First-principles data

- Al2Co2Ga (P3m1, No. 156): MACE-MPA-0 (machine-learned potential) B0 131 GPa
- FeCo2Pd2 (I4/mmm): MACE-MPA-0 (machine-learned potential) B0 153 GPa
- Al2AsGaP2 (Cm, No. 8): SevenNet-0 (machine-learned potential) B0 77 GPa
- Au2Ag3Cu3 (P4mm): PET-MAD-S 1.6 (machine-learned potential) B0 110 GPa
- Ga3PAs2 (P3m1): LDA B0 79 GPa
- Al2CuRu (Cmmm, No. 65): PET-MAD-S 1.6 (machine-learned potential) B0 158 GPa
- MnCuZnAl (P4mm): MACE-MPA-0 (machine-learned potential) B0 120 GPa
- Cd6SeTe6Zn (Cm, No. 8): Stillinger-Weber (force field) B0 45 GPa